## monoclinic Pb3ZnSTe2Se (Pm)
DFT (r2SCAN) results
transverse speed of sound in a polycrystal: 1.355 km/s
elastic Debye temperature: 143.1 K

## monoclinic Ca2PdRh3Ge2P2 (C2)
MACE-MPA-0 (machine-learned potential) results
transverse speed of sound in a polycrystal: 2.543 km/s
elastic Debye temperature: 326.7 K

## monoclinic ordered AgAlSe0.5S1.5 (C2)
DFT (PBEsol) results
transverse speed of sound in a polycrystal: 2.137 km/s
elastic Debye temperature: 258.0 K
hole mass (harmonic mean over directions): 0.555 m_e

## monoclinic FeCuTi4Si4 (Cm)
PET-OMat-S (machine-learned potential) results
transverse speed of sound in a polycrystal: 3.790 km/s
elastic Debye temperature: 520.0 K

## monoclinic ordered Hg0.4Zn0.3Cd0.3S0.6Te0.4 (Cm)
SevenNet-0 (machine-learned potential) results
transverse speed of sound in a polycrystal: 1.341 km/s
elastic Debye temperature: 148.1 K

## tetragonal Fe5SiGe2 (I4/mmm)
MACE-MPA-0 (machine-learned potential) results
transverse speed of sound in a polycrystal: 3.261 km/s
elastic Debye temperature: 479.9 K

## Rb8K4As3P (Imm2)
MACE-MPA-0 (machine-learned potential) results
transverse speed of sound in a polycrystal: 1.617 km/s
elastic Debye temperature: 155.8 K

## monoclinic La5TlSe3S (Cm)
PET-MAD-S 1.6 (machine-learned potential) results
transverse speed of sound in a polycrystal: 2.163 km/s
elastic Debye temperature: 234.4 K

## monoclinic Hg3Te2S (C2)
PET-OMAD-S+D3(BJ) (machine-learned potential) results
transverse speed of sound in a polycrystal: 1.303 km/s
elastic Debye temperature: 146.8 K

## SnPb2Si3C4Ge2 (P1)
PET-OMat-S (machine-learned potential) results
transverse speed of sound in a polycrystal: 2.346 km/s
elastic Debye temperature: 299.8 K

## orthorhombic Hf2TiRu4Al (Pmmm)
DFT (r2SCAN) results
transverse speed of sound in a polycrystal: 3.106 km/s
elastic Debye temperature: 414.4 K

## monoclinic ordered Mg0.25Hg0.25Zn0.5S (Cm)
DFT (PBEsol) results
transverse speed of sound in a polycrystal: 2.222 km/s
elastic Debye temperature: 267.5 K